DFT results

Cs$_{2}$RbYF$_{6}$ in #2 | r2SCAN meta-GGA | r2SCAN gap without the coupling: 7.24 eV